DFT results

| crystal | system | theory | remark | (0/-1) charge transition level above the VBM of Si0.5Ge0.5 [eV] |
|---|---|---|---|---|
| Ge dangling bond (backed by two Si and one Ge) with B in place of the Ge near the interface of SiO2 on relaxed Si0.5Ge0.5(001) | in the Si0.5Ge0.5, 0.9 Å away from interface 1 | TASK | one site in one model; the same calculation in HSE06 missed its lab check | 0.37 |
| N on Si's site near the interface of pseudomorphic Si0.5Ge0.5 on Si(001) | distance from interface 1 into the Si: 3.1 Å | HISS | one site in one model; the same calculation in HSE06 missed its lab check | 0.65 |